DFT results

Within GGA-PBEsol, CuNbO2S [Cc] is found to have a formation energy from the elements of -1.54 eV per atom.

Within GGA-PBE, cubic Y2Pb2O7 [Fd-3m] is found to have a formation energy from the elements of -1.83 eV per atom.

Within SevenNet-l3i5 (machine-learned potential), TaZrTi2N4 [C2/m] is found to have a formation energy from the elements of -1.55 eV per atom.

Within GGA-PBEsol, tetragonal PbFe2SnO6 [P4/mmm] is found to have a formation energy from the elements of -1.19 eV per atom.

Within MS2, Cd2ZnSeTe2 [P3m1] (remark: doubtful: it includes the strain energy of another functional's geometry) is found to have a formation energy from the elements of -0.43 eV per atom.

Within MACE-MPA-0 (machine-learned potential), Pb3ZnS4 [R-3m] is found to have a formation energy from the elements of -0.48 eV per atom.

IrCo2Al [P4/mmm] was studied in DFT-LDA (remark: doubtful: it includes the strain energy of another functional's geometry), where its formation energy from the elements equals -0.20 eV per atom.

orthorhombic CrNbO4 [Pmn21] was studied in r²SCAN (remark: doubtful: it includes the strain energy of another functional's geometry), where its formation energy from the elements equals -2.54 eV per atom.